Calculated properties

[r2SCAN meta-GGA] beta-Si3N4 [P63/m], C on Si's site next to P on Si's site, charge -1 (remark: such values missed their lab check): initial-state N 1s core-level binding energy shift relative to the pristine crystal for an atom 1.4 Å from the defect center = -1.69 eV, initial-state N 1s ΔBE referenced to the defect-free host (1 atom, distance to defect center 1.9 Å, algebraic minimum over 2 nonequivalent sites at that distance) = -0.18 eV, initial-state N 1s core-level shift (CLS, binding-energy scale) from pristine bulk for one atom in the shell 1.9 Å from the defect center, higher in value of the shell's 2 site classes = -0.05 eV, N 1s core-electron binding energy shift ΔCEBE referenced to defect-free bulk (initial-state model, mean of 2 atoms at a distance of 2.4 Å from the defect centre) = 0.30 eV, initial-state N 1s core-level binding energy shift relative to the pristine crystal for an atom 2.7 Å from the defect center = -0.74 eV, initial-state Si 2p core-level binding energy shift relative to the pristine crystal for an atom 2.9 Å from the defect center = -0.87 eV
[r2SCAN meta-GGA] low-density a-InGaZnO4 (ρ = 5.53 g/cm³), O atom (bonded to 2 In and 1 Ga; 2.99 Å from the defect) at interstitial H (charge -1; as a hydroxyl; nearest metals Zn at 2.3 Å, In at 2.6 Å, Zn at 2.9 Å, In at 2.9 Å and Ga at 2.9 Å) (remark: not checked against measurements; a learned potential made the glass; metals trap two of the electrons, and in HSE06 such forms are almost never as stable as charge +1; without the cell's charged background, about 0.2 eV higher per unit of positive charge; with the core hole its sign may differ): O 1s binding energy shift in the initial-state approximation, relative to the O mean in the pristine film = 0.01 eV, initial-state O 1s core-level binding energy shift relative to the same atom in the defect-free structure = -0.26 eV